BiScTe3 [R3m], (11-20) surface | the study of adsorption in HSE06+D4 (starting from r²SCAN's structures) | E<sub>ads</sub> of CO (HSE06+D4): -0.83 eV
W7MoSe16 [P-6m2], (0001) surface | the study of adsorption in HSE06 (starting from r²SCAN+rVV10's structures) (remark: on one of two sides that nearly tie) | HSE06 adsorption energy of CO: 0.01 eV